Computed values

Calculations on the α-Ga2O3(0001)/NiGa interface with r²SCAN yield an interface energy of 0.93 J m⁻². Calculations on the diamond(111)/Ni3Sn4 interface with r²SCAN yield an interface energy of 3.84 J m⁻².